Simulation summary

Sc4CP2 [Pbam], (010) surface, 15.5 Å film / DFT-PBEsol / work function φ 2.90 eV
ZrTiAu6 intermetallic [C2/m, No. 12], Hf_Zr, 1 out of 4 / r²SCAN+SOC (remark: doubtful: it includes the strain energy of another functional's geometry) / substitution energy 0.17 eV